Task: estimate the r2SCAN result for Ba1 Mn1 O6 Pt1 (space group P312, No. 149).
Answer: averaged Ba self-IFC 74 N/m, averaged Mn self-IFC 399 N/m, averaged Pt self-IFC 738 N/m and averaged O self-IFC 209 N/m